First-principles data

crystal	symmetry	case	method	remark	result	measured
CO2	P42/mnm	at 4 GPa	HSE06+D3	-	lattice constant a 3.973 Å; c-axis length 4.491 Å; volumetric mass density 2.062 g cm⁻³; nearest-neighbor distance averaged over all atoms 1.160 Å; shortest C–neighbor distance in the first coordination shell 1.160 Å; maximum first-shell C–neighbour separation r_max 1.160 Å	CO2 (solid, Pa-3) at ambient pressure: density 1.53 g/cm³
Ti3Co4Al	P4/mmm	-	r²SCAN	-	lattice constant a 4.176 Å; c-axis length 5.897 Å; volumetric mass density 6.563 g cm⁻³; nearest-neighbor distance averaged over all atoms 2.551 Å	-
tetragonal AgZnTe2	I-42d	uniaxial strain ε = +3% along [110]	r²SCAN	-	lattice constant a 6.382 Å; c-axis length 11.73 Å; volumetric mass density 5.960 g cm⁻³; nearest-neighbor distance averaged over all atoms 2.661 Å; shortest Te–neighbor distance in the first coordination shell 2.632 Å; maximum first-shell Te–neighbour separation r_max 2.750 Å	-
Fe2PdMn6	C2/m	+0.8% biaxial strain in the (001) plane	PBEsol	not the ground state; doubtful	lattice constant a 7.977 Å; lattice parameter b 3.519 Å; c-axis length 7.539 Å; volumetric mass density 9.123 g cm⁻³; nearest-neighbor distance averaged over all atoms 2.407 Å; shortest Mn–neighbor distance in the first coordination shell 2.370 Å	-